DFT results

Task: estimate the HSE result for a missing N atom near the SiO2-on-Si3N4 interface (d = 3.1 Å from interface 1 into a-Si3N4, local coordination 3 × Si) (remark: one site in one model; a metastable level; a nearby site is lower; a lower state of another sort isn't counted; not converged with the cell's size; this method missed its lab check).
Answer: -2/-3 CTL referenced to the VBM of amorphous Si3N4 2.74 eV, trap depth below the conduction band of amorphous Si3N4, -2/-3 transition 1.71 eV, -2/-3 CTL referenced to the VBM of amorphous SiO2 5.15 eV and trap depth below the conduction band of amorphous SiO2, -2/-3 transition 2.32 eV